Relaxed structures from a DFT study of these cases:
- bulk polar (Pca21) HfO2; stress-free
- bulk bcc W; stress-free
- a shorted capacitor of polar (Pca21) HfO2 (001) between W(110) electrodes; 8 cation planes thick, bcc W strained to fit the film, abrupt single-domain model

They can include metastable forms, forms that only their symmetry keeps from distorting, and reference structures, such as a clean host or a free molecule. Many lattices were held, and may come from another functional. Learned potentials proposed many of the starting structures, and made any amorphous part.

A periodic stack of film and electrode (48 Hf, 102 O and 55 W atoms), relaxed in r2SCAN+rVV10 with its third lattice vector free:
205
Lattice="5.2214 0 0 0 15.0354 0 2.4852 2.6114 31.9743" pbc="T T T"
Hf 5.059 4.993 0.037
O 0.769 1.596 0.558
O 3.346 5.966 0.633
O 3.343 10.985 0.65
O 0.752 11.59 0.726
O 3.423 0.968 0.773
O 0.809 6.575 0.778
O 1.407 3.945 1.073
O 3.966 8.549 1.115
O 1.364 9.035 1.135
O 4.003 3.582 1.174
O 3.963 13.551 1.153
O 1.357 14.057 1.154
Hf 5.378 2.552 2.405
Hf 2.738 4.962 2.424
Hf 5.373 7.644 2.445
Hf 2.757 9.978 2.415
Hf 5.377 12.625 2.443
Hf 2.775 14.925 2.468
O 1.905 1.606 3.123
O 4.494 5.933 3.122
O 4.512 10.937 3.149
O 4.523 0.904 3.181
O 1.887 6.628 3.189
O 1.909 11.653 3.169
O 1.176 3.953 3.635
O 3.792 3.582 3.669
O 3.804 8.596 3.675
O 1.204 8.996 3.684
O 3.828 13.584 3.709
O 1.212 13.995 3.703
Hf 2.426 2.602 4.938
Hf 5.027 4.939 4.931
Hf 2.42 7.625 4.962
Hf 5.028 9.953 4.957
Hf 2.42 12.625 4.977
Hf 5.039 14.954 4.981
O 3.287 5.918 5.646
O 0.665 6.638 5.648
O 3.28 0.906 5.656
O 0.679 1.624 5.654
O 3.281 10.926 5.662
O 0.665 11.653 5.66
O 3.983 3.567 6.197
O 1.372 3.977 6.186
O 3.977 8.579 6.21
O 1.362 8.991 6.212
O 3.975 13.591 6.229
O 1.366 13.998 6.226
Hf 5.379 2.612 7.466
Hf 2.769 4.935 7.464
Hf 5.374 7.613 7.472
Hf 2.763 9.941 7.479
Hf 5.373 12.626 7.487
Hf 2.764 14.961 7.485
O 4.519 0.908 8.17
O 1.901 1.625 8.179
O 4.519 5.908 8.16
O 1.91 6.64 8.153
O 4.515 10.921 8.169
O 1.908 11.651 8.166
O 3.823 3.563 8.726
O 1.212 3.976 8.727
O 3.821 8.572 8.732
O 1.211 8.983 8.732
O 3.82 13.594 8.741
O 1.211 13.998 8.737
Hf 2.426 2.614 9.995
Hf 5.031 4.935 9.994
Hf 2.419 7.611 9.992
Hf 5.03 9.937 9.993
Hf 2.422 12.624 9.996
Hf 5.038 14.962 9.995
O 3.292 0.914 10.699
O 5.911 1.614 10.721
O 3.27 5.898 10.664
O 5.883 6.644 10.669
O 3.279 10.92 10.684
O 5.882 11.651 10.674
O 1.368 13.996 11.247
O 3.981 3.559 11.256
O 1.368 3.974 11.257
O 3.972 8.571 11.252
O 1.359 8.985 11.251
O 3.977 13.598 11.25
Hf 5.389 2.618 12.527
Hf 2.771 4.941 12.516
Hf 5.383 7.618 12.519
Hf 2.763 9.929 12.511
Hf 5.366 12.627 12.503
Hf 2.758 14.963 12.508
O 4.542 5.885 13.152
O 1.926 6.655 13.177
O 4.494 10.939 13.22
O 1.9 11.651 13.172
O 1.897 1.601 13.275
O 4.494 15.975 13.26
O 1.197 13.996 13.75
O 3.837 3.565 13.778
O 1.237 3.965 13.788
O 3.824 8.566 13.766
O 1.215 9.003 13.777
O 3.816 13.615 13.761
Hf 5.048 4.949 15.014
Hf 5.006 9.934 15.043
Hf 2.432 12.605 14.987
Hf 5.061 14.975 15.034
Hf 2.481 2.605 15.067
Hf 2.409 7.633 15.053
O 5.852 6.687 15.624
O 3.29 5.916 15.669
O 5.91 11.619 15.721
O 5.977 1.578 15.829
O 3.271 10.951 15.761
O 3.384 16.011 15.908
O 1.41 13.947 16.245
O 4.04 3.596 16.304
O 1.414 3.977 16.312
O 3.928 8.603 16.276
O 1.316 9.014 16.311
O 4.004 13.623 16.257
Hf 5.341 7.613 17.512
Hf 5.336 12.586 17.513
Hf 5.529 2.702 17.568
Hf 2.878 4.982 17.583
Hf 2.704 9.936 17.606
Hf 2.76 14.832 17.577
O 1.897 6.694 17.997
O 4.628 5.868 18.193
O 4.379 10.917 18.19
O 1.807 16.52 18.361
O 1.704 11.539 18.509
O 6.249 14.122 18.633
O 3.606 8.329 18.683
O 3.648 13.287 18.7
O 3.982 3.346 18.795
O 6.657 4.038 18.815
O 4.297 15.844 18.848
O 6.286 8.978 18.9
W 2.128 7.43 20.039
W 6.099 15.665 20.107
W 3.102 2.067 20.229
W 4.108 11.732 20.188
W 4.828 6.141 20.329
W 4.509 9.059 20.348
W 6.4 12.913 20.324
W 5.363 3.558 20.435
W 1.592 10.347 20.42
W 3.658 14.467 20.428
W 2.485 4.847 20.541
W 6.842 2.748 22.517
W 6.351 5.554 22.537
W 3.519 6.93 22.507
W 5.902 8.256 22.464
W 3.057 9.632 22.475
W 5.446 10.999 22.542
W 2.614 12.362 22.521
W 4.989 13.733 22.502
W 2.125 15.087 22.468
W 4.505 16.481 22.461
W 3.968 4.154 22.575
W 3.057 2.099 24.712
W 5.424 3.48 24.741
W 2.565 4.841 24.75
W 4.941 6.218 24.74
W 2.106 7.596 24.717
W 4.486 8.952 24.74
W 6.858 10.307 24.736
W 4.021 11.676 24.728
W 6.4 13.046 24.73
W 3.551 14.411 24.715
W 5.904 15.768 24.713
W 6.833 2.801 26.947
W 3.508 6.875 26.933
W 5.888 8.25 26.944
W 4.936 13.713 26.925
W 2.116 15.094 26.907
W 4.48 16.452 26.91
W 3.991 4.169 26.965
W 6.363 5.506 26.985
W 3.063 9.659 26.981
W 5.433 11 26.971
W 2.572 12.36 26.975
W 4.567 8.89 29.025
W 5.871 15.684 29.01
W 3.104 17.175 29.017
W 7.383 7.588 29.088
W 6.337 13.133 29.087
W 5.435 3.393 29.22
W 2.485 4.692 29.226
W 4.91 6.069 29.188
W 6.846 10.21 29.246
W 3.978 11.786 29.19
W 3.44 14.395 29.199
O 3.811 7.523 30.447
O 6.602 6.289 30.577
O 5.795 11.737 30.569
O 3.159 15.97 30.723
O 5.725 16.855 30.745
O 3.049 10.919 30.815
Hf 4.884 10.233 31.876
Hf 7.507 12.602 31.905
Hf 4.866 15.257 31.896
Hf 7.485 17.549 31.859
Hf 5.014 5.132 31.95

A periodic stack of film and electrode (48 Hf, 102 O and 55 W atoms), relaxed in r2SCAN+rVV10 with its third lattice vector free:
205
Lattice="5.2214 0 0 0 15.0354 0 -1.214 -2.8958 32.095" pbc="T T T"
O 0.856 6.659 0.604
O 3.414 11.014 0.576
O 0.805 11.652 0.617
O 3.512 1.012 0.66
O 0.901 1.636 0.732
O 3.46 6.001 0.694
O 4.106 13.637 1
O 4.097 8.638 1.127
O 1.491 9.019 1.085
O 4.115 3.603 1.205
O 1.492 4.055 1.238
O 1.489 14.025 1.188
Hf 2.901 0.027 2.401
Hf 0.284 7.646 2.395
Hf 2.857 10.013 2.393
Hf 0.245 12.681 2.411
Hf 0.294 2.671 2.503
Hf 2.909 5.009 2.482
O 4.649 0.959 3.146
O 2.026 6.7 3.132
O 4.605 10.983 3.093
O 1.991 11.702 3.103
O 2.046 1.683 3.174
O 4.661 5.97 3.156
O 3.921 8.639 3.649
O 1.31 9.043 3.639
O 3.918 13.649 3.62
O 3.958 3.621 3.724
O 1.349 4.036 3.737
O 1.306 14.048 3.679
Hf 2.541 7.687 4.942
Hf -0.083 10.005 4.921
Hf 2.523 12.694 4.926
Hf -0.065 -0.022 4.954
Hf 2.55 2.668 4.996
Hf -0.062 4.998 4.991
O 3.402 0.951 5.649
O 0.782 1.689 5.646
O 3.39 5.971 5.635
O 0.79 6.711 5.638
O 3.387 10.983 5.606
O 0.778 11.715 5.614
O 4.093 3.626 6.234
O 1.48 4.036 6.238
O 4.091 8.64 6.186
O 1.477 9.06 6.182
O 4.087 13.636 6.184
O 1.482 14.058 6.207
Hf 2.888 -0.024 7.474
Hf 0.274 2.66 7.491
Hf 2.884 5 7.486
Hf 0.272 7.689 7.461
Hf 2.88 10.016 7.45
Hf 0.274 12.692 7.462
O 2.04 1.694 8.144
O 4.647 5.968 8.139
O 2.031 6.717 8.137
O 4.64 10.98 8.126
O 2.029 11.724 8.138
O 4.644 0.944 8.153
O 3.945 3.623 8.739
O 1.336 4.038 8.739
O 3.941 8.642 8.71
O 1.331 9.06 8.709
O 3.948 13.638 8.726
O 1.335 14.063 8.736
Hf -0.076 -0.026 9.999
Hf 2.536 2.661 9.995
Hf -0.075 4.992 9.987
Hf 2.537 7.687 9.971
Hf -0.075 10.017 9.973
Hf 2.533 12.698 9.993
O 0.764 1.706 10.636
O 3.38 5.962 10.641
O 0.77 6.72 10.632
O 3.379 10.972 10.633
O 3.379 0.936 10.652
O 0.771 11.735 10.65
O 4.082 3.618 11.247
O 1.467 4.042 11.247
O 4.081 8.638 11.23
O 1.474 9.06 11.226
O 1.471 -0.965 11.275
O 4.081 13.634 11.259
Hf 2.901 -0.013 12.519
Hf 0.273 2.656 12.5
Hf 2.884 4.985 12.488
Hf 0.269 7.68 12.469
Hf 2.884 10.016 12.485
Hf 0.288 12.696 12.517
O 4.688 0.902 13.119
O 2.069 1.742 13.103
O 4.648 5.954 13.131
O 2.031 6.718 13.119
O 4.679 10.938 13.107
O 2.069 11.758 13.136
O 1.346 9.052 13.736
O 1.372 -0.948 13.828
O 3.948 3.608 13.76
O 1.335 4.059 13.764
O 3.954 8.615 13.759
O 3.981 13.622 13.791
Hf -0.078 -0.011 15.032
Hf 2.494 2.705 14.996
Hf -0.108 5.001 14.997
Hf 2.516 7.628 14.971
Hf -0.08 9.976 14.963
Hf 2.538 12.712 15.031
O 3.332 0.931 15.505
O 0.732 1.754 15.512
O 3.316 5.895 15.587
O 0.724 6.718 15.629
O 3.392 10.948 15.554
O 0.76 11.746 15.551
O 4.024 -1.329 16.325
O 4.036 3.586 16.306
O 1.372 4.105 16.326
O 4.019 8.656 16.322
O 1.455 8.96 16.256
O 1.422 -1.021 16.464
Hf 2.879 0.138 17.442
Hf 0.273 2.685 17.488
Hf 2.912 4.847 17.543
Hf 0.223 7.726 17.496
Hf 2.811 10 17.461
Hf 0.142 12.564 17.452
O -0.384 0.796 17.815
O 2.208 2.024 17.781
O 0.912 10.737 17.909
O 4.242 6.238 17.997
O 3.463 11.85 17.95
O 1.607 6.341 18.358
W -0.234 0.775 19.892
W 2.238 2.265 19.873
W 0.859 10.39 19.909
W 3.317 11.832 19.968
W -0.675 3.591 20.081
W 1.654 4.947 20.064
W 4.176 6.335 20.052
W 1.456 7.707 20.054
W 3.775 9.052 20.077
W 2.705 -0.516 20.207
W 0.394 13.184 20.227
W 3.67 1.554 22.246
W 0.817 2.888 22.218
W 3.18 4.268 22.242
W -0.085 8.381 22.249
W 2.279 9.75 22.239
W 4.159 -1.191 22.293
W 1.303 0.224 22.271
W 0.356 5.653 22.26
W 2.736 7.002 22.265
W -0.567 11.092 22.259
W 1.796 12.427 22.279
W 0.37 -1.868 24.465
W 2.729 -0.511 24.475
W -0.123 0.862 24.464
W 2.258 2.234 24.472
W -0.596 3.594 24.457
W 1.778 4.959 24.463
W 4.152 6.32 24.489
W 1.316 7.69 24.466
W 3.693 9.055 24.46
W 0.848 10.41 24.468
W 3.223 11.782 24.464
W 0.839 2.897 26.649
W -0.575 11.104 26.65
W 4.16 -1.194 26.685
W 1.318 0.161 26.711
W 3.67 1.527 26.7
W 3.185 4.268 26.713
W 0.345 5.65 26.703
W 2.724 7.019 26.695
W -0.11 8.362 26.729
W 2.265 9.701 26.692
W 1.795 12.482 26.695
W 3.22 11.757 28.715
W -0.111 0.824 28.8
W -0.513 3.547 28.787
W 1.771 4.927 28.813
W 0.299 -1.951 28.881
W 1.22 7.571 28.949
W 3.712 9.112 28.874
W 0.806 10.498 28.941
W 2.67 -0.433 29.019
W 2.3 2.143 29.028
W 4.031 6.25 28.994
O 3.81 -1.901 30.172
O 1.015 3.605 30.207
O 3.023 7.75 30.158
O 0.319 8.943 30.178
O 2.626 10.369 30.235
O 3.587 3.043 30.32
O 1.362 -1.273 30.358
O 2.822 5.454 30.636
O 0.181 6.437 30.569
O 2.553 0.892 30.731
O -0.062 0.875 30.817
O 0.277 11.32 30.806
Hf -1.182 -2.838 32.047
Hf 1.378 4.723 31.992
Hf 3.899 7.075 32.002
Hf 1.247 9.812 31.987
Hf 1.35 -0.156 32.076
Hf 3.974 2.026 32.051
